First-principles data

| crystal | symmetry | case | functional | remark | result | lab value |
|---|---|---|---|---|---|---|
| aluminum sulfide | R-3c | - | DFT (PBE) | - | lowest optical phonon at the zone centre (negative if imaginary) 164.1 cm⁻¹ | - |
| beta-silicon nitride | P6_3/m | -1.5% uniaxial strain along [0001], other dimensions held | DFT (PBEsol) | - | mean distance to the nearest neighbour 1.733 Å; shortest distance from Si to its first shell of neighbours 1.732 Å; longest distance from Si to its first shell of neighbours 1.741 Å | - |
| AsPO5 | Cc | - | DFT (PBE) | - | lowest optical phonon at the zone centre (negative if imaginary) 56.43 cm⁻¹ | - |
| 2H-CuInO2 | P63/mmc | - | DFT (PBEsol) | - | lattice constant a 3.309 Å; lattice constant c 11.51 Å; density 6.404 g/cm³; mean distance to the nearest neighbour 1.910 Å | - |
| zirconium germanate | P2_1/c | - | DFT-LDA | doubtful: it includes the strain energy of another functional's geometry | energy of formation -2.85 eV/atom | - |
| Ba2YNbO6 | Fm-3m | +1.8% shear strain between [110] and [001] | PET-OMAD-S (machine-learned potential) | - | energy relative to the unstrained cell 0.943 meV/atom; shear stress 1.119 GPa | - |
| YLi2Te2F | Cmmm | - | MACE-MPA-0 (machine-learned potential) | - | volume 28.0 Å³/atom | - |
| germanium carbide | R-3m | at 1.5 GPa | DFT-LDA | - | volume 14.5 Å³/atom | - |
| Se | C2/m | at 1 GPa | r2SCAN meta-GGA | - | mean Fermi velocity 5.940 10⁵ m/s | - |
| titanium nitride fluoride | F-43m | - | HSE06 hybrid DFT | - | computed band gap 2.97 eV | - |
| BaCd2S3 | Cmmm | at 1 GPa | DFT-LDA | - | density of states within about 0.2 eV of the Fermi level 0.141 states/eV per atom | - |
| MoWN2 | Imm2 | -1% uniaxial strain along [010] | DFT (PBEsol) | - | lattice constant a 2.840 Å; lattice constant b 11.27 Å; lattice constant c 4.921 Å; density 12.98 g/cm³; mean distance to the nearest neighbour 2.157 Å; shortest distance from N to its first shell of neighbours 2.153 Å | - |
| YCuZn | Imm2 | - | PET-OMat-S (machine-learned potential) | - | bulk modulus 69 GPa | - |
| zirconium nitride fluoride | P4/nmm | - | HSE06 hybrid DFT | - | computed band gap 3.36 eV | - |
| PbAu2 | Fd-3m | - | DFT (PBEsol) | - | lowest optical phonon at the zone centre (negative if imaginary) -27.27 cm⁻¹ | - |
| VMn2BiO7 | Cm | +1% biaxial strain in the (001) plane | LAK | - | hole mass (harmonic mean over directions) 2.412 m_e; largest spin moment on one atom 3.765 μB | - |
| Al4CuZr | Cmme | - | PET-MAD-S 1.6 (machine-learned potential) | - | shear modulus (Hill average) 18.61 GPa; Young's modulus (Hill average) 52.25 GPa; Poisson's ratio (Hill average) 0.404; longitudinal speed of sound in a polycrystal 5.226 km/s; transverse speed of sound in a polycrystal 2.100 km/s; elastic Debye temperature 274.2 K | - |
| hexagonal diamond silicon | P6_3/mmc | +2.4% uniaxial strain along [1-100] | SCAN | - | lowest optical phonon at the zone centre (negative if imaginary) 116.4 cm⁻¹ | - |
| Ge2ScGaTe5 | R3m | - | rev-vdW-DF2 | - | energy of formation -0.42 eV/atom | - |
| CoRhLu | Imma | +3% biaxial strain in the (001) plane | DFT (PBE) | - | net moment 0.48 μB/atom | - |
| SnSi5C6 | P3m1 | -1.5% uniaxial strain along [11-20] | DFT-LDA | - | lattice constant a 3.140 Å; lattice constant c 15.54 Å; density 4.184 g/cm³; mean distance to the nearest neighbour 1.887 Å; shortest distance from Si to its first shell of neighbours 1.839 Å; longest distance from Si to its first shell of neighbours 1.918 Å | - |
| Ga3NPAs | P3m1 | - | PET-OMat-S (machine-learned potential) | - | elastic constant C44 41.32 GPa; Poisson's ratio (Hill average) 0.277; Vickers hardness (empirical estimate) 6.339 GPa; longitudinal speed of sound in a polycrystal 5.277 km/s; transverse speed of sound in a polycrystal 2.930 km/s; elastic Debye temperature 366.5 K | - |
| ZnCdSeTe | R3m | +1.2% biaxial strain in the (10-10) plane | r2SCAN meta-GGA | - | volume 29.1 Å³/atom | - |
| LuLaO2S | P3m1 | - | DFT (PBE) | - | bulk modulus 39 GPa | - |
| rock-salt hafnium nitride | Fm-3m | - | r2SCAN meta-GGA | without LO-TO splitting | top optical phonon 500 cm-1 | - |
| SnCdSeTe | R3m | - | DFT (PBE) | - | density of states within about 0.2 eV of the Fermi level 0.174 states/eV per atom; mean Fermi velocity 5.129 10⁵ m/s | - |
| chalcopyrite zinc tin arsenide | - | - | DFT (PBEsol) | doubtful | shear modulus (Hill average) 29.34 GPa; Young's modulus (Hill average) 75.89 GPa; elastic constant C11 86.86 GPa; elastic constant C12 48.51 GPa; elastic constant C13 47.60 GPa; elastic constant C33 89.19 GPa | Young's modulus 98 GPa |
| ScLuO3 | R-3c | - | MACE-MPA-0 (machine-learned potential) | without LO-TO splitting | top optical phonon 598 cm-1 | - |
| AlGa3As4 | Cm | -4.5% biaxial strain in the (010) plane | PBE+D3(BJ) | - | computed band gap 0.36 eV | Ga0.75Al0.25As (alloy, F-43m): band gap 1.81 eV (film, 300 K, direct, reflectivity) |
| ZnFeCo2 | P4/mmm | - | MACE-MPA-0 (machine-learned potential) | without LO-TO splitting | top optical phonon 227 cm-1 | - |
| pyrochlore indium germanate | - | +2% biaxial strain in the (001) plane, other dimensions held | r2SCAN meta-GGA | - | mean distance to the nearest neighbour 1.972 Å; shortest distance from In to its first shell of neighbours 2.140 Å; longest distance from In to its first shell of neighbours 2.140 Å | - |
| PtPdEuAs2 | P4/nmm | -1.5% biaxial strain in the (001) plane | DFT (PBE) | - | lattice constant a 4.420 Å; lattice constant c 10.09 Å; density 10.17 g/cm³; mean distance to the nearest neighbour 2.675 Å; shortest distance from Pd to its first shell of neighbours 2.456 Å; longest distance from Pd to its first shell of neighbours 2.548 Å | - |